DFT results

melt-quenched amorphous Sn27.8Mg5.8Zn2.5O63.9 | r2SCAN with HSE06's shift (remark: a learned potential made the glass) | refractive index n at λ = 633 nm: 2.028
melt-quenched amorphous BN:H (44 at.% B, 26 at.% N and 30 at.% H, ρ = 2.040 g/cm³) | r2SCAN with HSE06's shift (remark: a learned potential made the glass; this method failed a lab check: refractive index) | refractive index n at λ = 633 nm: 2.156